Computed values

r2SCAN run on O_i near the SiO2/Si3N4 interface, depth of 3.2 Å in amorphous Si3N4 from interface 1, 2 Si neighbor(s) in charge state 0, 2 Si neighbor(s) in charge state -2 (remark: one site in one model; shallow levels aren't counted; probably a metastable form) finished: stable charge with the Fermi level at the CBM of amorphous Si3N4 = -2 e